First-principles data

An O atom (neighbours Ga at 1.82 Å (which has 4 O), In at 2.10 Å (4 O), In at 2.12 Å (5 O); 3.36 Å from the defect) at an O vacancy with one H 3.8 Å away (charge 0; as H on metal; the missing O was bonded to 1 In and 2 Zn; the metals nearest to the vacant site are Zn at 1.8 Å, In at 1.9 Å, Zn at 2.1 Å, Zn at 2.5 Å and Zn at 3.2 Å) in amorphous InGaZnO4 of low density (5.24 g/cm³) was studied in r²SCAN (remark: a learned potential made the glass; this form is never the stable one in HSE06), where its net s spin on the atom (in its PAW sphere) equals 0.006 electrons and its net p spin on the atom (in its PAW sphere) equals 0.056 electrons.